Within rVV10, PtSeTe in P3m1 is found to have an electronic density of states near the Fermi level (within about 0.2 eV) of 0.350 states/eV per atom and a mean magnitude of the group velocity on the Fermi surface of 4.861 10⁵ m/s.